Simulation summary

crystal; symmetry; method; enthalpy of formation [eV per atom]
tetragonal Nb2Ru2Ba3O12; No. 123; DFT-r2SCAN; -2.5
K2Co2Sb2Cl; I4/mmm; DFT-r2SCAN; -0.7
trigonal MoCr2Te6; No. 156; DFT-r2SCAN; -0.3
monoclinic SbAsO4; No. 11; r²SCAN+D3; -1.4
monoclinic RuBaKO4; No. 12; DFT-r2SCAN; -1.9
tetragonal VK4P2I2; No. 84; DFT-r2SCAN; -1.1
orthorhombic UCe2O6; No. 71; r²SCAN+U; -3.8
tetragonal ZnSr2F6; No. 139; DFT-PBE; -3.3